Calculated properties

1. indium gallium aluminum antimonide (In2Ga3Al2Sb7) [Imm2], neutral Al_i center, supercell size: 28 atoms: rev-vdW-DF2 (remark: doubtful) net spin moment of the cell 0.000 μB, largest spin moment on one atom 0.000 μB
2. NaAsS2 [C2/c]: r2SCAN+rVV10 hole mass (harmonic mean over directions) 1.114 m_e